We ran CCSD(T)//ωB97X-D3(BJ) on gaseous TaO(NH2)3 (name: triamidooxotantalum) (remark: not checked against measurements; the ion is at best metastable; a dipole-bound anion wouldn't show in this basis) and found that its adiabatic electron affinity is -0.28 eV.